Calculated properties

We ran r²SCANh on monoclinic Fe₇Ca₂O₁₁ (C2/m) and found that its net magnetic moment is 0.0 μB per atom.
We ran r²SCAN+rVV10 on ScSbS4 (I-4) and found that its density is 2.94 g/cm³ and its cohesive energy is 3.99 eV/atom.
When SrAl2As2O7 (R-3) is calculated with the RPA on formation and cohesion (on r²SCAN's orbitals), the cohesive energy by the RPA is 5.18 eV per atom.
When LiSiBO4 (I-4) is calculated with diffusion Monte Carlo on cohesion (with LDA's fixed nodes), the cohesive energy by diffusion Monte Carlo is 6.16 eV per atom.
We ran r2SCAN meta-GGA on cubic InRhNiMn (F4̄3m) and found that its volume is 15 Å³ per atom.
When Cs2PdH6 (Fm-3m) is calculated with r2SCAN meta-GGA, the mean energy to give off all its H2 is 0.84 eV per molecule and the mass that it can give off as H2 is 1.60 %.
We ran HSE06 hybrid DFT on orthorhombic AlZnSbTe (Pmn2₁) and found that its calculated band gap is 2.2 eV.
When monoclinic Al₃AsSe₃ (Cm) is calculated with HSE06 hybrid DFT, the calculated least direct gap is 1.98 eV.
When elpasolite AlNaK₂F₆ is calculated with r2SCAN meta-GGA, the density is 3.04 g/cm³, the energy above competing phases is -47 meV/atom and the cohesive energy is 4.64 eV/atom. Experimentally, it has a density of 3.002 g/cm³ (elpasolite, calculated from X-ray cell).
We ran HSE06 hybrid DFT on K6MgTe4 (P63mc) and found that its calculated band gap is 2.7 eV.
We ran r²SCAN+DMFT at 600 K with a fixed double counting on TbFeAl4 (Pmma) (double counting: fixed, kelvin: 600) (remark: 4f levels left out) and found that its magnetic ions' share of the states at the poorer edge of the gap by DMFT, taken as 0 if there is no gap or a wide band sets it is 0.00 %.
We ran r²SCAN+rVV10 on cubic ScRb₃F₆ (Fm3̄m) and found that its net magnetic moment is 0.0 μB per atom.